Calculated properties

According to r2SCAN+U+rVV10 shifted to the HSE06 gap, TlMnFe2Br8 (Cm) has a principal index of refraction at λ = 589 nm with vibration direction 3° from c of 2.09, an index of refraction for b-polarized light (589 nm) of 2.15 and a n(589 nm) nearly ⊥ bc of 2.15. At the DFT-r2SCAN level, zinc silicate-II shows an incompressibility of 149 GPa. At the r2SCAN+U level, LiCoCrO₄ (No. 15) shows an E above hull of 95 meV/atom and a D_calc of 4.49 g/cm3. According to r2SCAN+rVV10, CsAg₂PSe₄ (No. 23) has a formation energy per atom of -0.46 eV atom⁻¹. According to DFT-r2SCAN, Y₂MgZr₃N₆ (No. 12) has an electron occupation of the 4d subshell per yttrium atom of 1.6, a normalized first moment of the occupied Y 4d projected density of states about E_F of -4.01 eV, an electron occupation of the 4d subshell per zirconium atom of 2.2, a normalized first moment of the occupied Zr 4d projected density of states about E_F of -4.37 eV, an electron occupation of the 2p subshell per nitrogen atom of 4.2 and a normalized first moment of the occupied N 2p projected density of states about E_F of -4.31 eV. According to DFT-r2SCAN, RbPtTeO₆ (No. 149) has a formation energy per atom of -1.03 eV atom⁻¹. At the r2SCAN+rVV10 level, Mg₂RhBi₂ (No. 141) shows a PDOS(E_F) of rhodium 4d orbitals per eV per atom of Rh of 0.52, a PDOS(E_F) of bismuth 6s orbitals per eV per atom of Bi of 0.034 and a PDOS(E_F) of bismuth 6p orbitals per eV per atom of Bi of 0.52. According to DFT-r2SCAN, LaY₂S₄ (No. 63) has an average Bader volume per La atom of 21.7 Å^3, an average Bader volume per Y atom of 14.7 Å^3 and an average Bader volume per S atom of 29.3 Å^3.